Computed values

r2SCAN gives a substitutional Se impurity at the Sb site (next to 1 Ga and 3 In) in In₂Ga₃PSb₄ (Cm, no. 8) (1 of 12 replaced) a length of lattice vector a of 7.565 Å, a unit cell dimension b of 4.361 Å, a lattice parameter c of 18.03 Å, an average of the 4 shortest interatomic distances from the doping site of 2.691 Å and a relative change in volume per atom of -0.404 %.
r2SCAN predicts that Sc substituting for Y (site 3 of 3) in MgY3Ag4 (P4/mmm) (1 in 12) has a N(E) within ~0.4 eV of EF of 0.677 states/eV per atom.
PBEsol gives the (0001) surface of TiPt2Al4 (R-3m) (13.8 Å film) a N(E) within ~0.2 eV of EF of 0.612 states/eV per atom, a spin polarisation of the electronic states near the Fermi level of 43.37 % and a largest local magnetic moment (spin contribution) of 0.333 Bohr magnetons.
r2SCAN predicts that a substitutional Ag impurity at the Au site in AuCu₂In (I4̄m2, no. 119) (1 of 9 replaced) has a ΔE_sub of 0.47 eV.
PET-MAD-S 1.6 (machine-learned potential) predicts that MgHg₃S₃Se (R3m, no. 160) has a VRH shear modulus G of 14.45 GPa, a modulus of elasticity (Hill average) of 39.72 GPa, an elastic stiffness coefficient c11 of 76.11 GPa, an elastic stiffness coefficient c12 of 43.00 GPa, an elastic stiffness coefficient c13 of 37.97 GPa and an elastic stiffness coefficient c33 of 84.12 GPa.
LDA gives the (112̄0) facet of CsBiSTe (R3m, no. 160) (film thickness 10.9 Å) an electron affinity χ of 2.84 eV.
PBEsol predicts that Ti₃VAl₂C₂ (P3̄m1, no. 164) has a N(E) within ~0.4 eV of EF of 0.451 states/eV per atom.
SG4 gives a neutral Ti-on-Hf antisite (site 3 of 3) in Hf3Ti2W3C4 (P3m1) (48-atom cell) (remark: doubtful: the cells may differ in a second way, such as a distortion that only some of them made, so their differences needn't come from the stated change) a N(E) within ~0.4 eV of EF of 0.741 states/eV per atom.
rVV10 gives a neutral Se interstitial in Ta3MoS6Se2 (Imm2) (24-atom cell, from the pure elements) a defect formation energy of 2.11 eV.
vdW-DF-cx gives Al substituting for Zn (12-fold site) in Hf3Zn3N (Fd-3m) (1 in 12) (remark: doubtful: it includes the strain energy of another functional's geometry) a ΔE_sub of -0.20 eV.
r2SCAN predicts that a neutral Sn vacancy (site 1 of 2) in CaSn₂Bi₂ (Cmcm, no. 63) (30 atoms per supercell) has a mean outward relaxation of the nearest neighbours around the defect of -0.098 Å and a largest host-atom relaxation distance of 0.550 Å.
HSE06 predicts that Li substituting for Ag in Mg13Ag2 (P-1) (1 in 6) (remark: doubtful) has a N(E) within ~0.4 eV of EF of 0.304 states/eV per atom.
r2SCAN+D3(BJ)-ATM predicts that a neutral O vacancy (site 2 of 4) in α-potassium lutetium double tungstate (24-atom supercell, elemental reference states) has a defect formation energy of 6.02 eV.
MACE-MPA-0 (machine-learned potential) gives PbSiO3 (Pm-3m) a polycrystalline longitudinal sound velocity of 5.238 km s⁻¹, a transverse elastic wave velocity in the polycrystal of 2.820 km s⁻¹ and a Debye temperature ΘD from the average sound velocity of 425.1 K.
HSE06 gives a neutral La vacancy in LaRh₂P₂ (P3₂21, no. 154) (30-atom supercell, elemental reference states) (remark: doubtful: it includes the strain energy of another functional's geometry) a defect formation energy of 3.97 eV.
HSE06 predicts that a substitutional As impurity at the Te site (site 2 of 6) in BiSb₂GaTe₆ (P1, no. 1) (1 of 18 replaced) (remark: doubtful: it includes the strain energy of another functional's geometry) has a ΔE_sub of 0.41 eV.
r2SCAN predicts that a neutral Li self-interstitial in K₂LiSb (Cmcm, no. 63) (32 atoms per supercell) (remark: doubtful: the moment doesn't fit the electron count, so bands are partly filled on this k-mesh) has a net magnetic moment of the simulation cell (spin only) of 0.750 Bohr magnetons and a largest local magnetic moment (spin contribution) of 0.071 Bohr magnetons.
PET-MAD-S 1.6 (machine-learned potential) predicts that ScRuIn (P6̄2m, no. 189) has a bulk modulus B0 of 115 GPa.
MS0 gives Fe₄As₄Sb₃P (Cm, no. 8) a volume per atom of 16.3 Å³ per atom.
r2SCAN predicts that a neutral Ga antisite on the As site (site 1 of 3) in Ga₅Al₃P₅As₃ (Pm, no. 6) (32 atoms per supercell) has a mean outward relaxation of the nearest neighbours around the defect of 0.029 Å and a largest host-atom relaxation distance of 0.093 Å.
r2SCAN predicts that the (110) surface of Ag2TeS (Cmc21) (12.2 Å film) (remark: doubtful: it includes the strain energy of another functional's geometry) has a surface energy of 0.40 J/m^2.
PBEsol gives Hf₁₀MoWCu₄ (Cmmm, no. 65) a N(E) within ~0.4 eV of EF of 0.983 states/eV per atom and a mixing energy relative to Hf₅MoCu₂ and Hf₅WCu₂ in the I4/mmm structure of -0.047 meV atom⁻¹.
r2SCAN gives a neutral vanadium antisite on the Ti site in TiV₇ (R3̄m, no. 166) (32 atoms per supercell) a N(E) within ~0.4 eV of EF of 1.638 states/eV per atom.
r2SCAN predicts that Mn₈FeCoPt₆ (Fmmm, no. 69) (remark: not the ground state) has a total magnetic moment per atom of 2.36 Bohr magnetons per atom.